PBE gives Cu₂AlGaS₄ [I4̄] a mixing energy relative to CuGaS₂ and CuAlS₂ in the I4̄2d structure of 1.436 meV/atom.